gaseous In(allyl)Me2, name: (allyl)dimethylindium; binary-encounter-Bethe (BEB) theory on G0W0 levels//ωB97X-D3(BJ) (remark: not checked against measurements); electron impact energy at maximum σ_ion: 71 eV
gaseous InH3(C2H4), name: (ethylene)trihydridoindium; binary-encounter-Bethe (BEB) theory on G0W0 levels//ωB97X-D3(BJ) (remark: not checked against measurements); electron impact energy at maximum σ_ion: 71 eV
gaseous Ge(NHMe)4, name: tetrakis(methylamino)germane; binary-encounter-Bethe (BEB) theory on G0W0 levels//ωB97X-D3(BJ) (remark: not checked against measurements); electron impact energy at maximum σ_ion: 73 eV
gaseous Ge(hmds)(OH), name: (bis(trimethylsilyl)amido)(hydroxo)germanium; binary-encounter-Bethe (BEB) theory on Hartree-Fock orbitals with an ωB97M-V threshold (remark: not checked against measurements); electron impact energy at maximum σ_ion: 72 eV
gaseous EtOH, name: ethanol; binary-encounter-Bethe (BEB) theory on G0W0 levels//ωB97X-D3(BJ) (remark: not checked against measurements); electron impact energy at maximum σ_ion: 81 eV
gaseous BiOF, name: fluorooxobismuth; binary-encounter-Bethe (BEB) theory on G0W0 levels//ωB97X-D3(BJ) (remark: not checked against measurements); electron impact energy at maximum σ_ion: 83 eV
gaseous AlH(OSiH3), name: hydrido(siloxo)aluminium; binary-encounter-Bethe (BEB) theory on G0W0 levels//ωB97X-D3(BJ) (remark: not checked against measurements); electron impact energy at maximum σ_ion: 64 eV
gaseous BMe3(NCMe), name: (acetonitrile)trimethylboron; binary-encounter-Bethe (BEB) theory on G0W0 levels//ωB97X-D3(BJ) (remark: not checked against measurements); electron impact energy at maximum σ_ion: 71 eV
gaseous P(SiMe3)Cl2, name: dichloro(trimethylsilyl)phosphine; binary-encounter-Bethe (BEB) theory on G0W0 levels//ωB97X-D3(BJ) (remark: not checked against measurements); electron impact energy at maximum σ_ion: 66 eV
gaseous SnCl4(SMe2), name: tetrachloro(dimethyl sulfide)tin; binary-encounter-Bethe (BEB) theory on G0W0 levels//ωB97X-D3(BJ) (remark: not checked against measurements); electron impact energy at maximum σ_ion: 67 eV
gaseous ZnMe(OiPr), name: isopropoxo(methyl)zinc; binary-encounter-Bethe (BEB) theory on G0W0 levels//ωB97X-D3(BJ) (remark: not checked against measurements); electron impact energy at maximum σ_ion: 82 eV
gaseous GaH3(thf), name: trihydrido(tetrahydrofuran)gallium; binary-encounter-Bethe (BEB) theory on G0W0 levels//ωB97X-D3(BJ) (remark: not checked against measurements); electron impact energy at maximum σ_ion: 76 eV
gaseous AlH2(CF3), name: dihydrido(trifluoromethyl)aluminium; binary-encounter-Bethe (BEB) theory on G0W0 levels//ωB97X-D3(BJ) (remark: not checked against measurements); electron impact energy at maximum σ_ion: 93 eV
gaseous Ge(OMe)4, name: tetramethoxygermane; binary-encounter-Bethe (BEB) theory on G0W0 levels//ωB97X-D3(BJ) (remark: not checked against measurements); electron impact energy at maximum σ_ion: 82 eV
gaseous SnH2(CO), name: carbonyldihydridotin; binary-encounter-Bethe (BEB) theory on G0W0 levels//ωB97X-D3(BJ) (remark: not checked against measurements); electron impact energy at maximum σ_ion: 60 eV
gaseous ZnClBr, name: bromochlorozinc; binary-encounter-Bethe (BEB) theory on G0W0 levels//ωB97X-D3(BJ) (remark: not checked against measurements); electron impact energy at maximum σ_ion: 71 eV
gaseous CHFBrI, name: bromofluoroiodomethane; binary-encounter-Bethe (BEB) theory on G0W0 levels//ωB97X-D3(BJ) (remark: not checked against measurements); electron impact energy at maximum σ_ion: 67 eV